{"compound": "RhAl", "space_group": "Pm-3m, #221", "system": "Rh randomly substituted for Al, 11.8 per 100 lattice sites, or 24% of the Al sites", "method": "PBEsol", "remark": "a cell changed shape, which a film might not allow", "density of states at the Fermi level [states/(eV atom)]": 0.86}
{"compound": "amorphous SiO2 with 4.1 OH per nm²", "system": "H2O adsorbed on a full inhibitor layer of (dimethylamino)trimethylsilane (bound by SiMe3(NMe2) + H* → SiC3H9* + C2H7N; 2.8 per nm²), 1.45 nm² cell", "method": "r2SCAN+rVV10", "remark": "this method missed its lab check on layers' densities and losses; one patch of a glass that a learned potential made; the slab has a lower form", "molecular adsorption energy (negative if bound) [eV]": -0.58}
{"compound": "polar orthorhombic (Pca21) ZrO2 with Sr on 3.12% of the cation sites and compensating vacancies on 1.56% of the O sites", "system": "(001) film at -2% biaxial strain, one quasi-random Zr31SrO63 cell, uniform polarization reversal through the tetragonal structure", "method": "r2SCAN", "remark": "not checked against measurements", "switching barrier [meV per formula unit]": 40.3, "energy of the reversed state relative to the start, with the dopants left in place [meV per formula unit]": 30.7, "spontaneous polarization (half the charge switched along c) [μC/cm²]": 51.7}
{"compound": "RuAl(210)", "space_group": "Pm-3m, #221", "system": "unreconstructed, vicinal to (110), second lowest-energy edge termination in PBEsol at midway chemical potentials, whose least coordinated atom is Ru with 8 neighbours, with 0.5 fewer Al atoms per period than the crystal and its terraces would have", "method": "RPBE on rescaled PBEsol geometries", "remark": "not checked against measurements", "work function [eV]": 4.27}
{"compound": "gaseous NbCl4(NHMe)", "system": "name: tetrachloro(methylamido)niobium", "method": "ωB97M-V without VV10//ωB97X-D3(BJ)", "dipole moment [D]": 3.31}
{"compound": "gas-phase reaction SiBr4 + H2O → SiBr3(OH) + HBr", "method": "ωB97M-V//PBE0-D3(BJ)", "reaction enthalpy at 298 K [kJ/mol]": -23.7, "Gibbs energy of reaction at 298 K and 1 bar [kJ/mol]": -30, "Gibbs energy of reaction at 500 K and 1 bar [kJ/mol]": -35, "Gibbs energy of reaction at 700 K and 1 bar [kJ/mol]": -40}
{"compound": "Cu2HfIn", "space_group": "Fm-3m, #225", "method": "r2SCAN", "remark": "not checked against measurements", "electron-phonon coupling constant λ": 0.301, "transport electron-phonon coupling constant λ_tr": 0.350, "logarithmic average phonon energy ω_log [meV]": 11.7}
{"compound": "dangling bond of Si3≡C• type near the Al2O3/4H-SiC(0001) interface", "system": "0.9 Å into the 4H-SiC from interface 2, the C face, (000-1), of 4H-SiC against Al2O3, total charge 0, reaction: C• + H2 → C-H + H", "method": "HSE06", "remark": "one path at one site in one model; the released atom ends up bonded, not free; the products have a lower arrangement; this method missed its lab check", "energy of the final state relative to the neutral dangling bond alone and H2 in the gas [eV]": 0.59}
{"compound": "solution-phase reaction NH2OH + Si(OH)2(OSiH3)2 → Si(OH)2(ONH2)(OSiH3) + SiH3(OH) (solvent: water)", "system": "undissociated molecules at 1 mol/L in pure water, no explicit solvent", "method": "PBE0-D3(BJ)/SMD//B3LYP-D4", "remark": "checked against only a few measurements", "Gibbs energy of reaction at 25 °C [kJ/mol]": 21.9}
{"compound": "single niobium atom on free-standing graphene with a four-atom vacancy centred on one C with its three neighbours, its 6 edge atoms each bonded to one H", "method": "r2SCAN+rVV10", "remark": "this method missed its lab check", "energy relative to the free atom (at the transition state for passing through) [eV]": -2.72, "energy relative to bulk Nb (at the transition state for passing through) [eV]": 4.04, "energy relative to an adatom on the pristine sheet (at the transition state for passing through) [eV]": -1.48}
{"compound": "atomic H adsorbed on Ni/Si-terminated NiSi(111) precovered with 1.3 (Cp) per nm²", "system": "1.54 nm² cell", "method": "rev-vdW-DF2", "shortest bond from adsorbate H to surface Si [Å]": 1.51}
{"compound": "δ-TaN", "space_group": "Fm-3m", "system": "r2SCAN structure", "method": "r2SCAN + Boltzmann transport with a constant relaxation time", "remark": "this method missed its lab check on Hall coefficients for a constant mean free path; the lattice has imaginary phonons at 295 K in one or more functionals", "ordinary weak-field Hall coefficient at 295 K (negative if electron-like) [×10⁻¹⁰ m³/C]": -0.555}
{"compound": "organosilicate glass (SiCOH) with CH2 as a quarter of its bridges (modelled as Si32C16O48H32)", "system": "reaction Si-O + H2O → Si-OH + H-O of one molecule with one Si-O bond, at the bond with the lowest transition state found", "method": "rev-vdW-DF2 on r2SCAN+rVV10 geometries", "remark": "barely checked against measurements; the glass is a bond-switching model; probably about 0.2 eV too low, to judge by coupled cluster on molecules", "activation barrier (from the molecule's lowest state beside the bond) [eV]": 1.26}
{"compound": "beta-Si3N4", "system": "Al-Si pair (Al_Si–Si_N), charge +2, C1 symmetry, local vibrational mode: the highest of 3, mostly of atoms other than the defect's Al, in a phonon gap", "method": "r2SCAN", "remark": "its lab check passed, but had no case like this", "isotope shift of the harmonic wavenumber (¹⁵N in place of ¹⁴N at an N 2.06 Å from the defect's Al) [cm-1]": -12.6}
{"compound": "first-order saddle point on the gas-phase protolysis pathway from NbF5 + HCOOH to Nb(HCOO)F4 + HF", "system": "singlet path", "method": "ωB97X-D3(BJ)", "Nb-F distance (breaking bond) [Å]": 2.33, "Nb-F Mayer bond order (breaking bond)": 0.29, "H-O distance (breaking bond) [Å]": 1.58, "H-O Mayer bond order (breaking bond)": 0.08, "Nb-O distance (forming bond) [Å]": 2.13, "Nb-O Mayer bond order (forming bond)": 0.85}
{"compound": "gaseous CaCl2⁻", "system": "doublet, anion of: calcium dichloride", "method": "ωB97X-D3(BJ)", "Ca-Cl distance (center to ligand) [Å]": 2.532, "Cl-Ca-Cl angle [degrees]": 121}
{"compound": "amorphous InGaZnO4 (cooled at 3 K/ps)", "system": "O atom (bonded to 2 Ga and 2 Zn at 1.87 to 2.13 Å), defect-free, quenched sample 2", "method": "LAK on r2SCAN geometries", "remark": "such values missed their lab check; a learned potential made the glass", "quadrupole coupling C_Q of ¹⁷O [MHz]": -2.81}
{"compound": "gas-phase dissociative electron attachment e⁻ + InMe2(O2CH) → InMe(O2CH)⁻ + CH3", "method": "B2GP-PLYP-D3(BJ)//ωB97X-D3(BJ)", "remark": "not checked against measurements", "thermochemical threshold energy at 0 K [eV]": 0.80}
{"compound": "aqueous [Ga(H3SiO4)(H2O)5]²⁺", "system": "octahedral, singlet, ligand bound by 1 O, protonated at O ×3; ligand, in any protonation state: silicate", "method": "ωB97M-V/SMD//B3LYP-D4 with no outer waters", "HOMO energy [eV]": -11.667, "LUMO energy (may be a diffuse state) [eV]": 0.185, "continuum solvation energy [kJ/mol]": -963.3, "dipole moment (about the center of mass) [D]": 16.50}
{"compound": "the reaction Ti(C2H4)CpCl2* → TiCpCl2* + C2H4* on Al-terminated γ-TiAl(110)", "method": "harmonic transition-state theory on RPBE//rev-vdW-DF2", "remark": "may include the slab's own magnetism", "log10 of the backward rate constant in s⁻¹ (300 °C, per site at unit coverages)": 7.4}
{"compound": "4H-SiC", "space_group": "P63mc, #186", "system": "vacancy-H pair (V_C–H_i), 4H polytype, charge +3, C1 but nearly Cs symmetry, atom: the defect's H, with 2 Si as neighbours", "method": "r2SCAN", "on-site force constant (stiffest axis, with all other atoms held) [eV/Å²]": 3.23, "on-site force constant (middle axis, with all other atoms held) [eV/Å²]": 2.08, "on-site force constant (softest axis, with all other atoms held) [eV/Å²]": 1.29, "harmonic zero-point energy with H less that with D [meV]": 40}
{"compound": "metathesis reaction MoF5 + Al(CH3)3 → Mo(CH3)F4 + Al(CH3)2F in the gas phase", "method": "PBE0-D3(BJ)//ωB97X-D3(BJ)", "remark": "not checked against measurements", "reaction enthalpy at 298 K [kJ/mol]": -118.5}
{"compound": "gas-phase dissociation ZrCp(OH)3 → ZrCp(OH)2 + OH", "method": "ωB97M-V//ωB97X-D3(BJ)", "remark": "not checked against measurements", "bond dissociation energy at 0 K [eV]": 5.04}
{"compound": "gas-phase reaction B(OMe)3 → BH(OMe)2 + HCHO", "method": "ωB97M(2)//PBE0-D3(BJ)", "remark": "not checked against measurements", "activation enthalpy at 298 K (one step) [kJ/mol]": 314.2}